Simulation summary

## chalcopyrite AgGaS$_2$
r2SCAN, without spin-orbit coupling, over all directions results
average electron effective mass: 0.19 m_e

## Bi2TiO5 in Cmc21
r2SCAN, without spin-orbit coupling, over all directions results
average electron effective mass: 0.59 m_e

## Ag$_3$PSe$_4$ in Pmn2$_1$
HSE06 with spin-orbit coupling where it matters results
average electron effective mass: 0.21 m_e

## MgZn$_3$O$_4$ in Pmn2$_1$, carriers: both
HSE06 with spin-orbit coupling where it matters, over all directions results
average electron effective mass: 0.30 m_e

## CuAlTe$_2$ in I-42d
HSE06 with spin-orbit coupling where it matters, over all directions results
average electron effective mass: 0.43 m_e

## ReAlGe in I4mm
HSE06 with spin-orbit coupling where it matters, over all directions results
average electron effective mass: 0.37 m_e

## Cd$_5$Te$_4$Se in P3m1
r2SCAN+rVV10, without spin-orbit coupling, over all directions results
average electron effective mass: 0.14 m_e

## Ga$_5$P$_3$Se$_3$ in Pmm2
HSE06 with spin-orbit coupling where it matters, over all directions results
average electron effective mass: 0.23 m_e

## elpasolite NaCs2SbCl6
r2SCAN+rVV10, without spin-orbit coupling, over all directions results
average electron effective mass: 0.63 m_e

## Lu2O2Se in P-3m1
r2SCAN, without spin-orbit coupling, over all directions results
average electron effective mass: 0.46 m_e

## Ba$_2$PrGaSe$_5$ in Cmc2$_1$
HSE06 with spin-orbit coupling where it matters results
remark: without spin-orbit coupling
average electron effective mass: 0.28 m_e

## CaZn$_2$As$_2$ in P-3m1, carriers: electrons
HSE06 with spin-orbit coupling where it matters, over all directions results
average electron effective mass: 0.20 m_e